{"formula": "In2Al3AgSe8", "sg": "P-4", "xc": "DFT (PBEsol)", "V/N [Å^3/atom]": 25.6}
{"formula": "RhTa4", "sg": "I4/m", "case": "+1.5% biaxial strain parallel to (001)", "xc": "PET-MAD-S 1.6 (machine-learned potential)", "strain energy [meV atom⁻¹]": 4.751, "half-trace of the in-plane stress tensor (compression negative) [GPa]": 2.918}
{"formula": "OsCsF6", "sg": "R-3m", "case": "uniaxial strain ∥ [1-100]: -0.5%", "xc": "r²SCAN+SOC", "magnetic moment per atom [μB per atom]": 0.36}
{"formula": "Ru3CoW", "sg": "Cm", "xc": "PET-OMat-S (machine-learned potential)", "V/N [Å^3/atom]": 13.6}